Calculated properties

## RhKCsF6 (P312, no. 149)
DFT-r2SCAN results
θCW: -0.94 K

## Nb2AuSn (I4/mmm)
DFT-r2SCAN results
number of electrons in occupied 4d states per Nb atom: 4.4
occupied Nb 4d band centre relative to EF: -2.29 eV
number of electrons in occupied 5d states per Au atom: 9.5
occupied Au 5d band centre relative to EF: -5.68 eV
number of electrons in occupied 5s states per Sn atom: 1.3
occupied Sn 5s band centre relative to EF: -8.69 eV

## Tl2MgRh3F12 (R-3m)
DFT-r2SCAN results
TC: 80 K
mean-field critical temperature: 192 K
θCW: 192 K
magnon bandwidth W: 481 meV

## Ni3Hf2Si4 (Cmce, no. 64)
DFT-r2SCAN results
R(450 nm): 45 %
R(550 nm): 47 %
R(633 nm): 49 %
R(650 nm): 49 %